PBEsol on HSE06 geometries predicts that tin incorporated on the phosphorus sublattice in GaP (charge 0, spin 1/2, about C1 symmetry, nucleus: P with 4 Ga at 2.33 to 2.37 Å, 3.97 Å from the atom with the most spin) (remark: the isotropic part lacks core polarization; in a test radical the isotropic part was over 25% off the all-electron value) has an isotropic ³¹P hyperfine coupling a of 17.7 MHz and an axial ³¹P hyperfine coupling b (A∥ = a + 2b) of 11.9 MHz.